Calculations on the (100) surface plane of NbHf₄C₅ in I4/m (3.6-Å-thick slab) with PBEsol+DMFT yield a calculated band gap of 0.00 eV.
With HSE06 hybrid DFT, we obtain for the (10-10) surface plane of GaIrSc in P-62m (18.2-Å-thick slab) a calculated band gap of 0.00 eV.
With optB88-vdW, we obtain for SnPd₂SrP in Fmm2 a calculated band gap of 0.00 eV.
With HSE06+D3(BJ), we obtain for TiNb₂Se₆ in C2/m a calculated band gap of 0.00 eV.